DFT results

[r2SCAN+rVV10] wurtzite Zn0.67Mg0.33O(0001) capacitor with B-terminated ZrB2(0001) electrodes under short-circuit boundary conditions, 8 cation planes thick, ordered alloy with zigzag chains of the rarer cation, AlB2-type ZrB2 strained to fit the film, abrupt single-domain model, planes counted from the interface that the polarization points away from (remark: not checked against measurements): cation–anion polar displacement along the film normal in cation plane 1 = 0.65 Å, cation–anion polar displacement along the film normal in cation plane 2 = 0.68 Å, cation–anion polar displacement along the film normal in cation plane 3 = 0.66 Å, cation–anion polar displacement along the film normal in cation plane 4 = 0.65 Å, cation–anion polar displacement along the film normal in cation plane 5 = 0.65 Å, cation–anion polar displacement along the film normal in cation plane 6 = 0.65 Å